- TaCrGaC (P-3m1): r2SCAN meta-GGA ε1 at 633 nm 5.1, imaginary part of the dielectric constant at a wavelength of 633 nm 20
- Ca2 O1 Sc2 Sn2 (I4/mmm, #139): r2SCAN meta-GGA ε1 at 633 nm 8.4, imaginary part of the dielectric constant at a wavelength of 633 nm 13
- La1 O1 (P63/m, #176): r²SCAN+rVV10 ε1 at 633 nm -3.1, imaginary part of the dielectric constant at a wavelength of 633 nm 7.0
- B4 Mg1 W1 (Immm, #71): r2SCAN meta-GGA ε1 at 633 nm -2.0, imaginary part of the dielectric constant at a wavelength of 633 nm 9.5
- Cu4 Pd3 Ti2 (C2/m, #12): r2SCAN meta-GGA ε1 at 633 nm 7.1, imaginary part of the dielectric constant at a wavelength of 633 nm 26
- S1 Sc6 Se3 Si2 (C2/m, #12): r2SCAN meta-GGA ε1 at 633 nm 3.7, imaginary part of the dielectric constant at a wavelength of 633 nm 13
- Ge3 Mg1 Rh4 Sr2 (P-4m2, #115): r2SCAN meta-GGA ε1 at 633 nm -3.5, imaginary part of the dielectric constant at a wavelength of 633 nm 18
- DyScSb (P4/nmm): r²SCAN+rVV10 ε1 at 633 nm 4.7, imaginary part of the dielectric constant at a wavelength of 633 nm 11
- I1 Ir1 La1 (P-3m1, #164): r²SCAN+rVV10 ε1 at 633 nm 8.5, imaginary part of the dielectric constant at a wavelength of 633 nm 8.1
- Ag2 Sn1 Te3 (Imm2, #44): r²SCAN+rVV10 ε1 at 633 nm 7.0, imaginary part of the dielectric constant at a wavelength of 633 nm 5.0
- Ca2Ag2Sn3 (Cmcm): r2SCAN meta-GGA ε1 at 633 nm 9.5, imaginary part of the dielectric constant at a wavelength of 633 nm 21
- BaOs2P2 (I4/mmm): r2SCAN meta-GGA ε1 at 633 nm 1.2, imaginary part of the dielectric constant at a wavelength of 633 nm 13
- Ag (R-3m, #166): r2SCAN meta-GGA ε1 at 633 nm -18, imaginary part of the dielectric constant at a wavelength of 633 nm 2.5
- SrIrPtAl5 (Imm2): r2SCAN meta-GGA ε1 at 633 nm -7.8, imaginary part of the dielectric constant at a wavelength of 633 nm 13
- Au3 Ba4 Sn1 (Pmm2, #25): r2SCAN meta-GGA ε1 at 633 nm -2.3, imaginary part of the dielectric constant at a wavelength of 633 nm 9.6
- CaCuAgGa2 (I-4m2): r2SCAN meta-GGA ε1 at 633 nm -13, imaginary part of the dielectric constant at a wavelength of 633 nm 11